First-principles data

DFT (r2SCAN) predicts that Li₂ZnGeO₄ in Pc has a ΔE_f of -2.04 eV atom⁻¹. DFT (r2SCAN) predicts that Hᵢ in vanadium molybdenum carbide VMoC in P3m1 has a binding energy of a single interstitial H atom of 0.12 eV, a lattice volume expansion due to a single hydrogen interstitial of 2.3 Å^3 and a H-induced change in net cell magnetic moment (one atom added) of 0.00 μ_B.